First-principles data

With r2SCAN, we obtain for Re on Al's site in Ga3AlP4 (P-43m) (an ordered alloy) a r_min(Re–P), charge state q = -1 of 2.30 Å and an off-centre displacement of the Re atom at charge -1 of 0.09 Å.